| Formula | Symmetry | System | Theory | Remark | Transition level above valence band (+3/+2) [eV] | Pressure coefficient of the transition level's height above the valence band (+3/+2) [meV/GPa] | Pressure coefficient of the transition level's depth below the conduction band (+3/+2) [meV/GPa] |
|---|---|---|---|---|---|---|---|
| monoclinic HfO2 | P21/c | interstitial N, in its lowest form at each charge | DD-r2SCAN | not checked against measurements | 1.16 | -15 | 23 |